Simulation summary

When a defect pair of Hf-site Ba and O-site F in monoclinic HfO2 (charge -3, on the O site with 3 Hf at 2.04 to 2.14 Å, atom: Hf with 1 F at 2.04 Å and 6 O at 2.11 to 2.32 Å, 2.0 Å from the defect) is calculated with PBEsol ΔSCF on r2SCAN geometries (remark: such values missed their lab check, which had only other elements; the frozen core may make Hf's shifts 10 to 20% too large), the core-level Hf 4f binding-energy shift (relative to the perfect crystal) is -1.37 eV.
We ran PBEsol on HSE06 geometries on Ga-site W in monoclinic Ga2O3 (charge +1, spin 1, on the Ga site with 6 O at a mean 2.00 Å, about C1 symmetry, nucleus: O with 2 Ga at 1.84 to 1.95 Å and 1 W at 2.04 Å, 2.04 Å from the atom with the most spin) and found that its isotropic ¹⁷O hyperfine coupling a is -2.97 MHz, its axial ¹⁷O hyperfine coupling b (A∥ = a + 2b) is -3.81 MHz, its quadrupole coupling eQVzz/h of ¹⁷O is 4.57 MHz and its net spin on the atom (in its Voronoi cell) is 0.111 electrons.
When the reaction Pt(MeCp)(CH3)2* → Pt(MeCp)(CH3)* + CH3* on Si-terminated PtSi(011) (axes b < a < c) is calculated with harmonic transition-state theory on RPBE//rev-vdW-DF2, the log10 of the forward rate constant in s⁻¹ (200 °C) is 6.5, the log10 of the forward rate constant in s⁻¹ (300 °C) is 7.5, the log10 of the forward rate constant in s⁻¹ (400 °C) is 8.3 and the log10 of the backward rate constant in s⁻¹ (300 °C, per site at unit coverages) is -5.9.
When a shorted capacitor of tetragonal (P4mm) PbTiO3 (001) between Fe(001) electrodes (17 cation planes thick, ending in PbO, bcc Fe strained to fit the film, abrupt single-domain model) is calculated with LDA on r2SCAN+rVV10 geometries (remark: not checked against measurements; carriers spilled into the film in r2SCAN+rVV10, so barriers and fields reflect a pinned band edge, not the interface), the out-of-plane electric field in the film (negative if it opposes the polarization) is -1.7 MV/cm.
When MoO2I2(a) → MoO2I(a) + I(a) on the Mo(321) surface with a preadsorbed hydrogen density of 10.8 atoms/nm² (1.11 nm² cell) is calculated with harmonic transition-state theory on r2SCAN+rVV10//rev-vdW-DF2 (remark: the same calculation in rev-vdW-DF2 missed its lab check on clean surfaces' barriers; the layer rearranges into a higher form than its reference, and a lower one may exist; it may split as it lands; may be too fast, as any rise to the separated fragments isn't counted), the log10 of the forward rate constant in s⁻¹ (200 °C) is 11.5, the log10 of the forward rate constant in s⁻¹ (300 °C) is 11.7 and the log10 of the forward rate constant in s⁻¹ (400 °C) is 11.9.
When a defect pair of Zr-site Sr and interstitial H in m-O2Zr (charge -1, atom: Zr with 7 O at 2.13 to 2.19 Å and 1 H at 2.31 Å, 2.3 Å from the defect) is calculated with HSE06 ΔSCF on r2SCAN geometries (remark: such values missed their lab check, which had only other elements), the core-level Zr 3d binding-energy shift (relative to the perfect crystal) is 0.02 eV.
When a Ga atom (bonded to 5 O; 3.07 Å from the defect) at an O vacancy holding one H (charge -1; as H on metal; the missing O was bonded to 1 In and 2 Ga; nearest metals Ga at 1.7 Å, In at 1.9 Å, Ga at 2.1 Å, Ga at 3.1 Å and Ga at 3.6 Å) in amorphous In-Ga mixed oxide with a molar In-to-Ga ratio of 1:5 is calculated with r2SCAN (remark: such values missed their lab check; a learned potential made the glass; metals trap two of the electrons, and in HSE06 such forms are almost never as stable as charge +1), the quadrupole coupling C_Q of ⁷¹Ga is -18.2 MHz and the field-gradient asymmetry η is 0.58.
When Li-doped wurtzite ZnO with 4.17% cation substitution and compensating O vacancies on 2.08% of O sites (stress-free, one quasi-random Zn46Li2O47 cell) is calculated with r2SCAN+rVV10, the mean Bader charge of Zn is 1.28 e, the mean Bader charge of Li is 0.89 e and the mean Bader charge of O is -1.29 e.
We ran TASK on r2SCAN+rVV10 geometries on a ferroelectric Pca2_1 ZrO2(001) film sandwiched between Ti-terminated TiN(111) electrodes under short-circuit conditions (8 cation planes thick, rock-salt TiN strained to fit the film, abrupt single-domain model, polarization counted from cubic fluorite, with 1/2 O added and 1/2 H added for each outermost cation at its top interface, polarized away from the top interface) (remark: not checked against measurements; a band edge is near the Fermi level in r2SCAN+rVV10, so carriers may spill into the film) and found that its out-of-plane electric field in the film (negative if it opposes the polarization) is -4.7 MV/cm.
We ran HSE06 on N on O's site near the interface of amorphous HfO2 on amorphous InGaZn4O7 (6.5 Å into the amorphous InGaZn4O7 from interface 2, at a site bonded to 1 Ga + 1 In + 2 Zn) (remark: one site in one model; a metastable level; the glass itself may hold the carrier; includes a wider rearrangement of the stack; not converged with the cell's size; an unsure charge correction; this method missed its lab check; includes rebonding) and found that its mass-weighted displacement ΔQ between the charge states (+4/+3) is 13.2 amu^½ Å.
We ran r2SCAN on Ru on Ti's site in rutile TiO2 (P42/mnm) (net spin 2 μB at charge 0 and 1 μB at charge -1) (remark: depends on the cell's size; such barriers missed their lab check, and real ones can be far lower) and found that its Marcus capture barrier (electron capture at charge 0) is 0.00 eV.
When α-BMo is calculated with PBEsol + Boltzmann transport (remark: the same calculation in r2SCAN missed its lab check), the electron mean free path at 295 K, as ρλ over the phonon-limited resistivity (along a) is 7.75 nm, the electron mean free path at 295 K, as ρλ over the phonon-limited resistivity (along c) is 8.66 nm, the current-weighted electron mean free path at 295 K (along a) is 8.38 nm and the current-weighted electron mean free path at 295 K (along c) is 9.12 nm.
When a Si atom (bonded to 1 F at 1.57 Å and 3 O at 1.61 to 1.62 Å; bonded to the added F; 3.4 Å into the amorphous SiO2 from the interface) at a Si dangling bond (backed by three O) with added F (charge 0; 2.6 Å into the amorphous SiO2 from the interface) in a stack of SiO2/Si(001) (model 4) is calculated with PBEsol ΔSCF on HSE06 geometries (remark: atoms' shifts narrowly missed their lab check; one small model of the interface; the frozen core made Si's shifts 12% too large in test molecules; includes this model's interface dipole), the core-level Si 2p binding-energy shift (relative to the mean line inside the Si without the defect) is 3.84 eV, the initial-state part of the Si 2p shift (relative to the mean line inside the Si without the defect) is 1.43 eV and the final-state (screening) part of the Si 2p shift (relative to the mean line inside the Si without the defect) is 2.41 eV.
When an O atom (bonded to C and Ti, and to Si of the surface; one of 3 alike) of intact adsorbed Ti(OMe)4 on clean Si-Co-Si trilayer-terminated CoSi2(111) (coverage 0.91 per nm²) is calculated with RPBE ΔSCF on r2SCAN+rVV10 geometries (remark: not checked against measurements), the core-level O 1s binding-energy shift (relative to O bonded to C and Ti in gaseous Ti(OMe)4, after adding the adsorbate-free surface's work function) is 1.04 eV.
We ran r2SCAN on a freestanding 1.3-nm-thick (0001)-oriented thin film of hexagonal NTa (P-6m2, no. 187) (9 atomic layers, both faces Ta-terminated, with 6.7 O atoms/nm² adsorbed in an ordered layer on the top face, 300 K, current along [11-20], by projection on atomic spheres) (remark: a slightly lower magnetic state may exist) and found that its share of the ballistic conductance (layer 6 from the top, N) is 0.3 %, its share of the ballistic conductance (layer 7 from the top, Ta) is 5.1 %, its share of the ballistic conductance (layer 8 from the top, N) is 2.1 % and its share of the ballistic conductance (layer 9 from the top, Ta) is 48.7 %.
When a Zn atom (neighbours O at 1.84, 1.85 and 1.98 Å; nearest metal In at 3.07 Å; 3.83 Å from the defect) at an O vacancy (charge +2; the missing O was bonded to 1 In and 2 Ga; nearest metals Ga at 2.1 Å, In at 2.1 Å, Ga at 2.6 Å, Ga at 3.0 Å and In at 3.5 Å) in amorphous phase of In-Ga-Zn-O with 1:4:1 cation stoichiometry is calculated with HSE06 on r2SCAN geometries (remark: such values missed their lab check; a learned potential made the glass), the quadrupole coupling C_Q of ⁶⁷Zn is 48.1 MHz and the field-gradient asymmetry η is 0.77.
We ran optB88-vdW//rev-vdW-DF2 on the bond-breaking step CH3OH* → CH3* + OH* on Rh(111) with a pre-adsorbed (Cp) layer of 1.9 nm⁻² (1.57 nm² cell) (remark: not checked against measurements) and found that its reaction energy (each species adsorbed separately) is -0.20 eV.
We ran PBEsol on HSE06 geometries on a defect pair of Ge-site Si and a Ge vacancy in argutite (GeO2) (charge -2, spin 1, about C1 symmetry, nucleus: O with 2 Ge at 1.77 to 1.78 Å, 2.91 Å from the atom with the most spin) (remark: the sign means little, as η is near 1) and found that its quadrupole coupling eQVzz/h of ¹⁷O is -5.96 MHz.
When Os(i) diffusion in tetragonal N5Ta4 (I4/m, no. 87) is calculated with r2SCAN (remark: not checked against measurements), the migration barrier (along [001]) is 3.84 eV, the upper bound on the migration barrier (in all three dimensions) is 4.14 eV and the solution energy at the highest saddle (against bulk Os) is 8.68 eV.
When gaseous GaMe2(NH3) (name: amminedimethylgallium) is calculated with G0W0@ωB97X-D3(BJ)//ωB97X-D3(BJ) (remark: not checked against measurements), the binding energy of occupied level 1 (counted from the highest, with levels of like energy grouped) is 6.1 eV, the binding energy of occupied level 2 (counted from the highest, with levels of like energy grouped) is 8.9 eV, the binding energy of occupied level 3 (counted from the highest, with levels of like energy grouped) is 9.3 eV, the binding energy of occupied level 4 (counted from the highest, with levels of like energy grouped) is 10.9 eV, the binding energy of occupied level 5 (counted from the highest, with levels of like energy grouped) is 11.3 eV and the binding energy of occupied level 6 (counted from the highest, with levels of like energy grouped) is 13.1 eV.
When the splitting of the silicon model compound Si(SiH3)2(OH)-SiH3 at the Si-Si bond by the OH⁻ anion in water (6 further explicit waters, etchant at 1 mol/L, associative path) is calculated with LC-ωPBE-D3(BJ)/SMD//B3LYP-D4 (remark: this method missed its lab check; the change with temperature is unreliable), the log10 of the Eyring rate per bond in s⁻¹ (80 °C, 1 mol/L of etchant) is 4.5.
We ran ωB97M-V/C-PCM//B3LYP-D4 on aqueous acid attack by H3O⁺ on cluster-modeled HfO2 (Hf(OH)3-OHf(OH)3) with hydrolytic Hf-O bond rupture (4 further explicit waters, etchant at 1 mol/L, hydrolysis) (remark: this method missed its lab check; includes the metal's uptake of water; the metal may hold too few waters; forms with a further bridge, which can be much lower, were left out) and found that its Gibbs energy of the reactant complex relative to the separated reactants (25 °C) is -196.6 kJ/mol, its Gibbs energy of the transition state relative to the separated reactants (Hf-O breaks, 25 °C) is -128.4 kJ/mol and its Gibbs energy of the product complex relative to the separated reactants (25 °C) is -183.3 kJ/mol.
We ran HISS + transition-state theory with a kT/h prefactor on an N vacancy near the interface of Si3N4 deposited on the polar faces of Al0.25Ga0.75N (1.4 Å into the amorphous Si3N4 from interface 2, the N face, (000-1), of Al0.25Ga0.75N against Si3N4, total charge +1, reaction: the N vacancy + H2 → 2 H on its cations) (remark: one path at one site in one model; the bonds that change differ from those named; the reactants have a lower arrangement; not checked against measurements) and found that its log10 of the zero-point-corrected forward rate per second (at 125 °C) is 3.0 and its log10 of the zero-point-corrected forward rate per second (at 400 °C) is 7.3.
When a defect pair of antisite Si on the N sublattice and interstitial H in β-N4Si3 (P63/m, no. 176) (on the N site with 3 Si neighbours at a mean 1.74 Å, net spin 1 μB at charge +1 and 0 μB at charge 0) is calculated with r2SCAN (remark: one charge is never the lowest (negative U); such barriers missed their lab check, and real ones can be far lower), the Marcus capture barrier (electron capture at charge +1) is 1.87 eV, the classical capture barrier from the configuration-coordinate curves (hole capture at charge 0) is 0.02 eV and the Marcus capture barrier (hole capture at charge 0) is 0.03 eV.
We ran HSE06 ΔSCF on r2SCAN+rVV10 geometries on a C atom (bonded to H, 2 C and Zr; one of 5 alike) of intact adsorbed ZrCp(NMe2)3 on am-Al2O3 with a surface OH concentration of 7.2 per nm² (coverage 0.45 per nm²) (remark: not checked against measurements; one small patch, and a learned potential made the glass; the surface is metastable, as it has a lower form; at best metastable, as a reacted form is lower; a bond of the surface opens) and found that its core-level C 1s binding-energy shift (relative to C bonded to H, 2 C and Zr in gaseous ZrCp(NMe2)3) is 0.43 eV.
When gaseous TiCp(NH2)2 (name: diamido(cyclopentadienyl)titanium) is calculated with CCSD(T)//ωB97X-D3(BJ) (remark: not checked against measurements), the vertical ionization energy is 6.20 eV, the adiabatic ionization energy is 6.14 eV, the adiabatic electron affinity is -0.09 eV and the anion vertical detachment energy is 0.25 eV.
When Ge dopant on the Ga sublattice at the (21-30)-plane 180° domain wall in wurtzite GaN (an IDB* with a kink every 2½ cells, whose step moves those kinks, charge +1, one defect per 87 Å² of wall) is calculated with r2SCAN on r2SCAN+rVV10 geometries (remark: not checked against measurements), the barrier for the same area of wall without the defect is 1.135 eV.
When a freestanding 1.75-nm-thick (001)-oriented thin film of orthorhombic SiTi (Pnma, no. 62) (28 atomic layers, both faces Si/Ti-terminated and cut 1.13 Å above the next Si/Ti layer) is calculated with r2SCAN, the relaxed interlayer spacing (layers 1 and 2 from the top, negative as they have swapped) is -0.095 Å, the relaxed interlayer spacing (layers 2 and 3 from the top) is 0.934 Å and the relaxed interlayer spacing (layers 3 and 4 from the top) is 0.261 Å.
We ran ωB97M-V/SMD//B3LYP-D4 on the aqueous-phase reaction Si(OH)3-Si(SiH3)2GeH3 + H2O (Si–Si cleavage, SiGe cluster model) (3 further explicit waters, in pure water, an alternative to the lowest path found, associative path) (remark: this method missed its lab check) and found that its Gibbs energy barrier at 25 °C (largest rise from the reactants or any minimum reached first) is 79.5 kJ/mol.
When a Zn atom (bonded to 4 O; 3.50 Å from the defect) at interstitial H (charge +1; as a hydroxyl; nearest metals Ga at 2.5 Å, Zn at 2.6 Å, Zn at 2.9 Å, Zn at 2.9 Å and Zn at 3.0 Å) in amorphous Ga-Zn oxide (Ga:Zn = 1:5) is calculated with r2SCAN (remark: not checked against measurements; a learned potential made the glass; without the cell's charged background, about 0.2 eV higher per unit of positive charge; with the core hole its sign may differ), the initial-state Zn 1s binding-energy shift (relative to its element's mean in the defect-free film) is 0.22 eV and the initial-state Zn 1s binding-energy shift (relative to the same atom without the defect) is 0.02 eV.
We ran HSE06 on r2SCAN geometries on an O atom (bonded to 2 In and 2 Zn; 2.91 Å from the defect) at an O vacancy (charge +2; the missing O was bonded to 3 In and 1 Zn; nearest metals In at 2.0 Å, Zn at 2.4 Å, In at 2.5 Å, In at 2.6 Å and Zn at 3.2 Å) in amorphous In-Zn oxide (In:Zn = 2:1) (remark: such values missed their lab check; a learned potential made the glass; the sign means little, as η is near 1) and found that its quadrupole coupling C_Q of ¹⁷O is 2.01 MHz.
We ran rev-vdW-DF2 on the cleavage of adsorbed diethylaluminum cyclopentadienyl into Al(C2H5)(Cp)* and C2H5* on the Al/Sc-terminated (111) surface of Al3Sc (remark: this method missed its lab check; an adsorbate's ring lies on the surface, and has nearly left its metal) and found that its activation barrier from the adsorbed reactant is 0.44 eV.